At the B2GP-PLYP-D3(BJ)//ωB97X-D3(BJ) level, the gas-phase dissociative ionization e⁻ + BCl2(OPh) → BCl(OPh) + Cl⁺ + 2 e⁻ (remark: not checked against measurements) shows a thermodynamic threshold (T = 0 K) of 17.97 eV.

At the CCSD(T)//ωB97X-D3(BJ) level, e + MoHF → F + MoH+ + 2e (dissociative ionization, gas phase) (remark: not checked against measurements) shows a thermodynamic threshold (T = 0 K) of 12.66 eV.

At the B2GP-PLYP-D3(BJ)//ωB97X-D3(BJ) level, the gas-phase ion-pair formation e⁻ + GeH3(iPr) → GeH3⁻ + iPr⁺ + e⁻ (remark: not checked against measurements) shows a thermodynamic threshold (T = 0 K) of 8.84 eV.

At the B2GP-PLYP-D3(BJ)//ωB97X-D3(BJ) level, e + FeCl2(CO)3 → Cl + FeCl(CO)3+ + 2e (dissociative ionization, gas phase) (remark: not checked against measurements; a ground state's spin is unsure) shows a thermodynamic threshold (T = 0 K) of 10.42 eV.

At the r2SCAN-D4//ωB97X-D3(BJ) level, the gas-phase dissociative electron attachment e⁻ + AlCl2(dmae) → AlCl(dmae)⁻ + Cl (dmae: 2-dimethylaminoethoxo) (remark: not checked against measurements) shows a thermodynamic threshold (T = 0 K) of 4.46 eV.

According to B2GP-PLYP-D3(BJ)//ωB97X-D3(BJ), the gas-phase dissociative ionization e⁻ + B(allyl)Me2 → BMe2⁺ + allyl + 2 e⁻ (remark: not checked against measurements) has a thermodynamic threshold (T = 0 K) of 9.67 eV.

At the r2SCAN-D4//ωB97X-D3(BJ) level, the gas-phase electron-impact dissociative ionization GeOF + e⁻ → O⁺ + GeF + 2e⁻ (remark: not checked against measurements) shows a thermodynamic threshold (T = 0 K) of 17.96 eV.

At the CCSD(T)//ωB97X-D3(BJ) level, the gas-phase electron-impact reaction e + Co(O2CH) → Co + O2CH⁺ + 2e with rearrangement of the cation (remark: not checked against measurements) shows a thermodynamic threshold (T = 0 K) of 11.71 eV.

According to PBE0-D3(BJ)//ωB97X-D3(BJ), the gas-phase dissociative ionization e⁻ + InMe2(CH2Ph) → InMe(CH2Ph)⁺ + CH3 + 2 e⁻ (remark: not checked against measurements) has a thermodynamic threshold (T = 0 K) of 8.29 eV.

According to PBE0-D3(BJ)//ωB97X-D3(BJ), the gas-phase ion-pair dissociation e⁻ + NH2OH → HONH⁺ + H⁻ + e⁻ (parent molecule: hydroxylamine) (remark: not checked against measurements) has a thermodynamic threshold (T = 0 K) of 12.50 eV.

According to PBE0-D3(BJ)//ωB97X-D3(BJ), the gas-phase dissociative ionization e⁻ + SeMe(iPr) → Se(iPr)⁺ + CH3 + 2 e⁻ (remark: not checked against measurements) has a thermodynamic threshold (T = 0 K) of 11.08 eV.

According to B2GP-PLYP-D3(BJ)//ωB97X-D3(BJ), the gas-phase dissociative ionization e⁻ + Ge(NHMe)(NEtMe) → Ge(NHMe) + NEtMe⁺ (rearranged) + 2 e⁻ (remark: not checked against measurements) has a thermodynamic threshold (T = 0 K) of 8.25 eV.

According to ωB97M-V//ωB97X-D3(BJ), the gas-phase ion-pair formation e⁻ + TeH(SiMe3) → Te(SiMe3)⁺ + H⁻ + e⁻ (remark: not checked against measurements) has a thermodynamic threshold (T = 0 K) of 9.87 eV.

At the B2GP-PLYP-D3(BJ)//ωB97X-D3(BJ) level, the gas-phase dissociative ionization e⁻ + RhCp(CO)(SMe2) → RhCp(SMe2)⁺ + CO + 2 e⁻ (remark: not checked against measurements) shows a thermodynamic threshold (T = 0 K) of 8.46 eV.

According to B2GP-PLYP-D3(BJ)//ωB97X-D3(BJ), the gas-phase dissociative ionization e⁻ + nPr → CH3CH2CH + H⁺ + 2 e⁻ (parent molecule: propyl radical) (remark: not checked against measurements; a ground state's spin is unsure) has a thermodynamic threshold (T = 0 K) of 18.13 eV.

According to PBE0-D3(BJ)//ωB97X-D3(BJ), the gas-phase electron-impact dissociative ionization ZrCl2(OH)2 + e⁻ → Cl⁺ + ZrCl(OH)2 + 2e⁻ (remark: not checked against measurements) has a thermodynamic threshold (T = 0 K) of 17.99 eV.